| Compound | Space group | System | Functional | Remark | Result |
|---|---|---|---|---|---|
| Ba$_{3}$Sr$_{3}$As$_{4}$P$_{2}$ | No. 189 | - | r2SCAN | - | hole mass (harmonic mean over directions) 0.683 m_e |
| Si2Ge3C | Imm2 | +1% biaxial strain in the (001) plane, other dimensions held | SCAN | - | calculated band gap 0.00 eV |
| MnCo | No. 51 | at 8 GPa | SOGGA | without LO-TO splitting | highest zone-center phonon frequency 349 cm-1 |
| Sr$_{4}$PtAu | No. 123 | - | LDA | - | volume 32.1 Å³/atom |
| RhPS | P213 | - | r2SCAN-L | - | volume 15.3 Å³/atom |
| hafnium tungstate (HfW$_{2}$O$_{8}$) | No. 164 | -0.8% (0001) biaxial strain | HSE06+D3 | without LO-TO splitting | highest zone-center phonon frequency 1090 cm-1 |
| MnCo$_{2}$FeN | No. 123 | - | r2SCAN | - | density 7.473 g/cm³; mean distance to the nearest neighbour 2.038 Å; lattice constant a 3.746 Å; lattice constant c 3.843 Å; mean distance from the Fe site to its 12 nearest neighbours 2.672 Å |
| half-Heusler TaIrSn | - | - | PBEsol on HSE06 bands + spin-orbit coupling | - | electron mobility at 300 K (mean over directions) 385.0 cm²/(V s); hole mobility at 300 K (mean over directions) 76.26 cm²/(V s) |
| KLiCu$_{2}$Br$_{4}$ | No. 23 | ε_[010] = -1%, uniaxial | HSE06 | - | calculated smallest direct gap 4.328 eV |
| SnZnSe$_{2}$ | No. 8 | - | PBEsol | - | static dielectric constant 14.9 |
| Ta$_{2}$Hf$_{5}$ | No. 139 | - | vdW-DF | - | volume 21.8 Å³/atom |
| PtPd$_{2}$ | No. 164 | +3% equibiaxial strain in (0001), other strain components zero | HSE12s | - | lowest optical phonon at the zone centre (negative if imaginary) 71.06 cm⁻¹ |
| InGaB$_{2}$N$_{4}$ | No. 38 | ε_[010] = +1.2%, uniaxial | PBEsol | - | energy relative to the unstrained cell 1.314 meV/atom; uniaxial stress, positive in tension 3.756 GPa |
| La7Tl | Fm-3m | - | PBEsol | - | formation energy -0.12 eV/atom |
| WMo$_{3}$Ru$_{4}$ | No. 187 | - | MACE-MPA-0 (machine-learned potential) | - | elastic constant C44 71.40 GPa; Poisson's ratio (Hill average) 0.362; longitudinal speed of sound in a polycrystal 5.646 km/s; transverse speed of sound in a polycrystal 2.627 km/s; elastic Debye temperature 357.7 K |
| Ba$_{4}$Si$_{2}$Se$_{7}$S | No. 6 | - | PBEsol | - | mean electronic relative permittivity 5.894; long-wavelength refractive index (mean over directions) 2.428 |
| Sb$_{2}$N$_{2}$TeSe | No. 2 | - | rVV10 | - | calculated band gap 0.74 eV |
| Cs$_{2}$PdH$_{2}$ | No. 139 | - | RPA@r2SCAN | - | formation energy -0.29 eV/atom |
| YZn$_{2}$SbO$_{6}$ | No. 146 | - | HSE06+BSE | - | refractive index at 589 nm with excitons 2.055 |
| RbPBr$_{6}$ | No. 12 | -1.5% (001) biaxial strain | r2SCAN | without LO-TO splitting | highest zone-center phonon frequency 356 cm-1 |
| Al2Se2Te | I41md | - | PBE0 | - | calculated smallest direct gap 4.135 eV |
| Cu2AuAg6Sn3 | C2/m | - | SOGGA | - | formation energy -0.03 eV/atom |
| LaHfAs$_{2}$ | No. 166 | - | r2SCAN+rVV10 | - | formation energy -1.49 eV/atom |
| Ga$_{2}$AlB$_{2}$P$_{5}$ | No. 160 | - | vdW-DF-cx | - | hole mass (harmonic mean over directions) 0.308 m_e |